DFT results

Within r²SCAN+U+rVV10, monoclinic LiFeSiO4 (#7) is found to have a largest local moment of 3.81 Bohr magnetons, a net magnetization of 0.00 T and an energetic preference for ferromagnetism over the lowest-lying alternative ordering of -6 meV per magnetic atom. monoclinic Cu3(TeO3)2F2 (#12) was studied in r²SCAN+D4, where its largest local moment equals 0.71 Bohr magnetons, its net magnetization equals 0.07 T and its energetic preference for ferromagnetism over the lowest-lying alternative ordering equals -7 meV per magnetic atom.